crystal  space group  system  functional  result
Na$_{5}$GaGe$_{2}$  #72  (2 1 1) slab  r2SCAN meta-GGA  surface formation energy 0.28 J m⁻²
Rb$_{2}$AgVSe$_{4}$  #70  -  r2SCAN+rVV10  mass density 4.45 g/cc; energy relative to competing phases -27 meV per atom; cohesive energy E$_{c}$ 3.58 eV atom⁻¹
Sc$_{2}$GeS  #166  -  r2SCAN meta-GGA  shear modulus G 52 GPa; elastic modulus (E) 129 GPa
Fe$_{3}$Cu  #221  (1 1 0) slab  r2SCAN meta-GGA  surface formation energy 2.32 J m⁻²
V$_{4}$SiTe$_{4}$S$_{4}$  #216  -  r2SCAN meta-GGA  calculated E$_{gap}$ 0.32 eV
pseudobrookite CoTi$_{2}$O$_{5}$  -  -  PBEsol+DMFT at 600 K  smaller of the magnetic-ion shares of the valence and conduction band edge states in DMFT, taken as 0 when no gap exists or a wide band sets it 2 %
MnGaGe  P4/nmm  -  r2SCAN+DMFT at 600 K with a fixed double counting  smaller of the magnetic-ion shares of the valence and conduction band edge states in DMFT, taken as 0 when no gap exists or a wide band sets it 0.00 %; average long-lived magnetic moment of the Mn atoms from DMFT 2.26 μB
Sr9Ag2Zn4O14  C2/m  -  r2SCAN meta-GGA  r2SCAN high-frequency relative permittivity 4.01